Simulation summary

Compound  Case  Functional  Result
wurtzite-structure GaN alloyed with Sc at 16.7% cation-site occupancy, Sc atoms filling entire columns along c  Ga40Sc8N48 periodic cell, no epitaxial constraint, relaxed lattice  r2SCAN+rVV10  mean BEC of Ga perpendicular to c 2.67 e; mean Born effective charge of gallium parallel to the c axis 2.76 e; mean BEC of Sc perpendicular to c 3.05 e; mean Born effective charge of scandium parallel to the c axis 3.31 e; mean BEC of N perpendicular to c -2.73 e; mean Born effective charge of nitrogen parallel to the c axis -2.85 e
3.12 cat.% Ga + 3.12 cat.% Sc co-doped tetragonal ZrO2 (P42/nmc) with compensating O vacancies on 1.56% of O sites  zero stress, one Zr30GaScO63 special quasirandom structure (SQS)  r2SCAN+rVV10  mean Born effective charge on Ga atoms 3.29 e; mean Born effective charge on Zr atoms 5.41 e; mean Born effective charge on Sc atoms 3.93 e; mean Born effective charge on O atoms -2.69 e
wurtzite-structure GaN containing 4.17 at.% zinc and 2.08 at.% tantalum relative to total cations  zero stress, one Ga45Zn2TaN48 special quasirandom structure (SQS)  r2SCAN+rVV10  mean BEC of Ga perpendicular to c 2.65 e; mean Born effective charge of gallium parallel to the c axis 2.79 e; mean BEC of Zn perpendicular to c 1.89 e; mean Born effective charge of zinc parallel to the c axis 2.01 e; mean BEC of Ta perpendicular to c 3.63 e; mean Born effective charge of tantalum parallel to the c axis 4.28 e
t-phase ZrO2 (P42/nmc) with 6.25% Ga (cation-site basis) and 1.56% compensating O vacancies (O-site basis)  in-plane lattice fixed to the polar phase's (111) plane at -2% biaxial strain, most stable orientation of this phase, one Zr30Ga2O63 special quasirandom structure  r2SCAN+rVV10  mean Born effective charge on Ga atoms 3.37 e; mean Born effective charge on Zr atoms 5.36 e; mean Born effective charge on O atoms -2.66 e